1. a free-standing (100) film of 6 cation layers cut from polar orthorhombic (Pca21) ZrO2, polar axis c, 1×2 cell, bare, doped with 2 Al for Zr and 1 O vacancy per 51 Å² cell, dopants in the second cation layer: r2SCAN on r2SCAN+rVV10 geometries (remark: the same calculation in r2SCAN+rVV10 missed its lab check; the doped film is only metastable; includes the doped film's leaving its phase with the dopants in the middle) segregation energy relative to the film center (negative = favorable) 0.122 eV per Al
2. a free-standing (001) film of 6 cation layers cut from polar orthorhombic (Pca21) HfO2, polar axis c, 1×2 cell, with 2 × (OH⁻ added on the positive face and H⁺ added on the negative face), doped with 1 Al for Hf and 1 interstitial H per 52 Å² cell, dopants in the outermost cation layer at the polarization's positive face: r2SCAN on r2SCAN+rVV10 geometries (remark: the same calculation in r2SCAN+rVV10 missed its lab check) segregation energy relative to the film center (negative = favorable) -1.534 eV per Al